First-principles data

Within r2SCAN meta-GGA, Al4AuLaSi2 (No. 166) is found to have a La 5d contribution to N(EF) in states per eV per La atom of 0.56, a La 4f contribution to N(EF) in states per eV per La atom of 0.062, an Au 5d contribution to N(EF) in states per eV per Au atom of 0.028, an Al 3p contribution to N(EF) in states per eV per Al atom of 0.13 and a Si 3p contribution to N(EF) in states per eV per Si atom of 0.15. Within r2SCAN meta-GGA, Zn3Au4AgCa2 (No. 115) is found to have a Ca 3d contribution to N(EF) in states per eV per Ca atom of 0.40, an Ag 4d contribution to N(EF) in states per eV per Ag atom of 0.036, an Au 5d contribution to N(EF) in states per eV per Au atom of 0.064 and a Zn 3d contribution to N(EF) in states per eV per Zn atom of 0.006. Within r2SCAN meta-GGA, CoZr2P (No. 38) is found to have a Zr 4d contribution to N(EF) in states per eV per Zr atom of 0.73, a Co 3d contribution to N(EF) in states per eV per Co atom of 0.70 and a P 3p contribution to N(EF) in states per eV per P atom of 0.056. Within r2SCAN meta-GGA, AgPd4Co (No. 123) is found to have a Co 3d contribution to N(EF) in states per eV per Co atom of 1.77, a Pd 4d contribution to N(EF) in states per eV per Pd atom of 0.51 and an Ag 4d contribution to N(EF) in states per eV per Ag atom of 0.068. Within r²SCAN+rVV10, La6Ge2AsS3 (No. 12) is found to have a La 5d contribution to N(EF) in states per eV per La atom of 0.30, a La 4f contribution to N(EF) in states per eV per La atom of 0.044, a Ge 4s contribution to N(EF) in states per eV per Ge atom of 0.00, a Ge 4p contribution to N(EF) in states per eV per Ge atom of 0.14, an As 4s contribution to N(EF) in states per eV per As atom of 0.00 and an As 4p contribution to N(EF) in states per eV per As atom of 0.052. Within r²SCAN+rVV10, Mg2Ba3Sb4 (No. 12) is found to have a Ba 5d contribution to N(EF) in states per eV per Ba atom of 0.094, a Sb 5s contribution to N(EF) in states per eV per Sb atom of 0.008 and a Sb 5p contribution to N(EF) in states per eV per Sb atom of 0.12. Within r2SCAN meta-GGA, Zn8PdY3 (No. 160) is found to have an Y 4d contribution to N(EF) in states per eV per Y atom of 0.93, a Pd 4d contribution to N(EF) in states per eV per Pd atom of 0.17 and a Zn 3d contribution to N(EF) in states per eV per Zn atom of 0.011. Within r2SCAN meta-GGA, Ru2CaB2 (No. 139) is found to have a Ca 3d contribution to N(EF) in states per eV per Ca atom of 0.18, a Ru 4d contribution to N(EF) in states per eV per Ru atom of 0.62 and a B 2p contribution to N(EF) in states per eV per B atom of 0.098. Within r²SCAN+rVV10, La8Si3Sb3 (No. 5) is found to have a La 5d contribution to N(EF) in states per eV per La atom of 1.41, a La 4f contribution to N(EF) in states per eV per La atom of 0.11, a Si 3p contribution to N(EF) in states per eV per Si atom of 0.20, a Sb 5s contribution to N(EF) in states per eV per Sb atom of 0.010 and a Sb 5p contribution to N(EF) in states per eV per Sb atom of 0.12. Within r²SCAN+U, Pu6PaO12 (No. 148) is found to have a Pa 6d contribution to N(EF) in states per eV per Pa atom of 0.014, a Pa 5f contribution to N(EF) in states per eV per Pa atom of 0.11, a Pu 6d contribution to N(EF) in states per eV per Pu atom of 0.018, a Pu 5f contribution to N(EF) in states per eV per Pu atom of 1.85 and an O 2p contribution to N(EF) in states per eV per O atom of 0.044. Au2AgPtSc4 (No. 166) was studied in r2SCAN meta-GGA, where its Sc 3d contribution to N(EF) in states per eV per Sc atom equals 0.76, its Pt 5d contribution to N(EF) in states per eV per Pt atom equals 0.17, its Ag 4d contribution to N(EF) in states per eV per Ag atom equals 0.066 and its Au 5d contribution to N(EF) in states per eV per Au atom equals 0.096. Fe2MnGa (I4/mmm) was studied in r2SCAN meta-GGA, where its Fe 3d contribution to N(EF) in states per eV per Fe atom equals 1.02, its Mn 3d contribution to N(EF) in states per eV per Mn atom equals 0.72, its Ga 4s contribution to N(EF) in states per eV per Ga atom equals 0.028 and its Ga 4p contribution to N(EF) in states per eV per Ga atom equals 0.30. La4SnSbO (Cmcm) was studied in r²SCAN+rVV10, where its La 5d contribution to N(EF) in states per eV per La atom equals 0.76, its La 4f contribution to N(EF) in states per eV per La atom equals 0.082, its Sn 5s contribution to N(EF) in states per eV per Sn atom equals 0.008, its Sn 5p contribution to N(EF) in states per eV per Sn atom equals 0.22, its Sb 5s contribution to N(EF) in states per eV per Sb atom equals 0.004 and its Sb 5p contribution to N(EF) in states per eV per Sb atom equals 0.083. Sn3Tb5Li (No. 193) was studied in r2SCAN meta-GGA, where its Tb 5d contribution to N(EF) in states per eV per Tb atom equals 0.82, its Sn 5s contribution to N(EF) in states per eV per Sn atom equals 0.010 and its Sn 5p contribution to N(EF) in states per eV per Sn atom equals 0.16. Within r2SCAN meta-GGA, AgCuPtMg3Y3 (No. 174) is found to have an Y 4d contribution to N(EF) in states per eV per Y atom of 1.30, a Pt 5d contribution to N(EF) in states per eV per Pt atom of 0.14, a Cu 3d contribution to N(EF) in states per eV per Cu atom of 0.088 and an Ag 4d contribution to N(EF) in states per eV per Ag atom of 0.047. Within r2SCAN meta-GGA, InMg4Ca5 (No. 123) is found to have a Ca 3d contribution to N(EF) in states per eV per Ca atom of 0.74, an In 5s contribution to N(EF) in states per eV per In atom of 0.040 and an In 5p contribution to N(EF) in states per eV per In atom of 0.61. Within r2SCAN meta-GGA, Al2VTi3C2 (No. 156) is found to have a Ti 3d contribution to N(EF) in states per eV per Ti atom of 0.62, a V 3d contribution to N(EF) in states per eV per V atom of 1.12, an Al 3p contribution to N(EF) in states per eV per Al atom of 0.11 and a C 2p contribution to N(EF) in states per eV per C atom of 0.026. Ti6YGe4 (No. 166) was studied in r2SCAN meta-GGA, where its Y 4d contribution to N(EF) in states per eV per Y atom equals 0.56, its Ti 3d contribution to N(EF) in states per eV per Ti atom equals 0.96, its Ge 4s contribution to N(EF) in states per eV per Ge atom equals 0.009 and its Ge 4p contribution to N(EF) in states per eV per Ge atom equals 0.13. Within r²SCAN+rVV10, NdTe2Se (No. 63) is found to have a Nd 5d contribution to N(EF) in states per eV per Nd atom of 0.026, a Te 5s contribution to N(EF) in states per eV per Te atom of 0.025, a Te 5p contribution to N(EF) in states per eV per Te atom of 0.25 and a Se 4p contribution to N(EF) in states per eV per Se atom of 0.024. Nb2PtS5 (C2/m) was studied in r2SCAN meta-GGA, where its Pt 5d contribution to N(EF) in states per eV per Pt atom equals 0.12, its Nb 4d contribution to N(EF) in states per eV per Nb atom equals 0.25 and its S 3p contribution to N(EF) in states per eV per S atom equals 0.065. Within r2SCAN meta-GGA, Zn2La (No. 189) is found to have a La 5d contribution to N(EF) in states per eV per La atom of 1.03, a La 4f contribution to N(EF) in states per eV per La atom of 0.10 and a Zn 3d contribution to N(EF) in states per eV per Zn atom of 0.009. Within r2SCAN meta-GGA, Sn6PtSr2 (No. 38) is found to have a Sr 4d contribution to N(EF) in states per eV per Sr atom of 0.36, a Pt 5d contribution to N(EF) in states per eV per Pt atom of 0.22, a Sn 5s contribution to N(EF) in states per eV per Sn atom of 0.031 and a Sn 5p contribution to N(EF) in states per eV per Sn atom of 0.35. Within r²SCAN+rVV10, CeAm2Po3 (Immm) is found to have a Ce 5d contribution to N(EF) in states per eV per Ce atom of 0.58, a Ce 4f contribution to N(EF) in states per eV per Ce atom of 2.11, an Am 6d contribution to N(EF) in states per eV per Am atom of 0.32, an Am 5f contribution to N(EF) in states per eV per Am atom of 0.099 and a Po 6p contribution to N(EF) in states per eV per Po atom of 0.036. Within r2SCAN meta-GGA, Fe2NpGe2 (No. 12) is found to have a Np 6d contribution to N(EF) in states per eV per Np atom of 0.51, a Np 5f contribution to N(EF) in states per eV per Np atom of 0.27, a Fe 3d contribution to N(EF) in states per eV per Fe atom of 0.66, a Ge 4s contribution to N(EF) in states per eV per Ge atom of 0.013 and a Ge 4p contribution to N(EF) in states per eV per Ge atom of 0.17.